Calculated properties

Q: What does r2SCAN+rVV10 give for SnCuKCl6 (No. 163)?
A: The quadrupole coupling size (Cu) is 5.16 MHz, the highest NQR line (Cu) is 2.58 MHz, the field gradient Vzz (Sn) is 0.134 ×10²¹ V/m², the field gradient's asymmetry (Sn) is 0.00, the field gradient Vzz (Cl) is 15.8 ×10²¹ V/m² and the field gradient's asymmetry (Cl) is 0.43.

Task: estimate the r²SCAN result for AgVZr2N (No. 123).
Answer: quadrupole coupling size (V) 13.3 MHz, highest NQR line (V) 2.84 MHz, field gradient Vzz (Ag) -1.36 ×10²¹ V/m², field gradient's asymmetry (Ag) 0.00, field gradient Vzz (N) -0.50 ×10²¹ V/m² and field gradient's asymmetry (N) 0.00

Q: What does r²SCAN give for NbNi2B2 (I4/mmm)?
A: The quadrupole coupling size (Ni) is 5.20 MHz, the highest NQR line (Ni) is 2.69 MHz, the field gradient Vzz (B) is -0.16 ×10²¹ V/m², the field gradient's asymmetry (B) is 0.09, the quadrupole coupling size (B) is 0.156 MHz and the highest NQR line (B) is 0.078 MHz.

Q: What does r²SCAN give for Zn4Pt3NiLa2 (No. 115)?
A: The quadrupole coupling size (Ni) is 3.81 MHz and the highest NQR line (Ni) is 1.90 MHz.

Q: What does r²SCAN give for GaSrGe (No. 187)?
A: The quadrupole coupling size (Ga) is 4.91 MHz, the highest NQR line (Ga) is 2.46 MHz, the field gradient Vzz (Ge) is -5.63 ×10²¹ V/m², the field gradient's asymmetry (Ge) is 0.00, the quadrupole coupling size (Ge) is 26.7 MHz and the highest NQR line (Ge) is 4.44 MHz.

Q: What does r²SCAN give for AlGaZn6Ba2 (No. 12)?
A: The quadrupole coupling size (Ga) is 15.7 MHz, the highest NQR line (Ga) is 8.24 MHz, the field gradient Vzz (Al) is 0.87 ×10²¹ V/m², the field gradient's asymmetry (Al) is 0.43, the quadrupole coupling size (Al) is 3.09 MHz and the highest NQR line (Al) is 0.897 MHz.

Task: estimate the r2SCAN+rVV10 result for BiSrSb (No. 11).
Answer: quadrupole coupling size (Bi) 835 MHz, highest NQR line (Bi) 139 MHz, field gradient Vzz (Sb) -46.5 ×10²¹ V/m², field gradient's asymmetry (Sb) 0.02, quadrupole coupling size (Sb) 611 MHz and highest NQR line (Sb) 183 MHz

Q: What does r²SCAN give for AlMnEu3S7 (No. 173)?
A: The quadrupole coupling size (Al) is 1.26 MHz and the highest NQR line (Al) is 0.377 MHz.

Q: What does r²SCAN give for Ga2NiCa (No. 63)?
A: The quadrupole coupling size (Ni) is 8.57 MHz, the highest NQR line (Ni) is 4.62 MHz, the field gradient Vzz (Ga) is 7.27 ×10²¹ V/m², the field gradient's asymmetry (Ga) is 0.11, the quadrupole coupling size (Ga) is 30.1 MHz and the highest NQR line (Ga) is 15.1 MHz.

Task: estimate the r2SCAN+rVV10 result for C11H18INO (No. 2).
Answer: quadrupole coupling size (N) 0.929 MHz, highest NQR line (N) 0.746 MHz, field gradient Vzz (I) -7.87 ×10²¹ V/m², field gradient's asymmetry (I) 1, quadrupole coupling size (I) 131 MHz and highest NQR line (I) 34.6 MHz

Q: What does r2SCAN+U give for CrMgSF5 (No. 2)?
A: The quadrupole coupling size (S) is 39.2 MHz and the highest NQR line (S) is 20.4 MHz.

Q: What does r²SCAN give for BiPd2Mg8 (No. 12)?
A: The quadrupole coupling size (Bi) is 185 MHz and the highest NQR line (Bi) is 29.8 MHz.

Q: What does r2SCAN+rVV10 give for TaKCs2Po4 (No. 121)?
A: The quadrupole coupling size (K) is 3.04 MHz, the highest NQR line (K) is 1.52 MHz, the field gradient Vzz (Ta) is 0.121 ×10²¹ V/m², the field gradient's asymmetry (Ta) is 0.00, the quadrupole coupling size (Ta) is 9.27 MHz and the highest NQR line (Ta) is 1.99 MHz.

Q: What does r²SCAN give for IrNiSrB2 (No. 119)?
A: The quadrupole coupling size (Ni) is 4.94 MHz, the highest NQR line (Ni) is 2.47 MHz, the field gradient Vzz (B) is -0.82 ×10²¹ V/m², the field gradient's asymmetry (B) is 0.90, the quadrupole coupling size (B) is 0.803 MHz and the highest NQR line (B) is 0.452 MHz.

Task: estimate the r²SCAN result for InCu2Mg2 (No. 12).
Answer: quadrupole coupling size (Cu) 23.5 MHz, highest NQR line (Cu) 12.4 MHz, field gradient Vzz (In) 18.8 ×10²¹ V/m², field gradient's asymmetry (In) 0.42, quadrupole coupling size (In) 350 MHz and highest NQR line (In) 57.5 MHz

Q: What does r²SCAN give for Co3Sc2Si (No. 166)?
A: The quadrupole coupling size (Co) is 38.9 MHz, the highest NQR line (Co) is 8.12 MHz, the field gradient Vzz (Si) is -1.07 ×10²¹ V/m² and the field gradient's asymmetry (Si) is 0.00.